We ran DFT-r2SCAN on KAgSO4 (space group P63) and found that its density of states effective mass for electrons is 0.60 m₀, its effective conduction band density of states (300 K) is 1.2e+19 per cm³, its E_CB2 − E_CB1 is 0.92 eV, its hole eff. mass is 3.0 m₀, its hole DOS mass mdh is 13 m₀ and its Nv at 300 K is 1.2e+21 per cm³.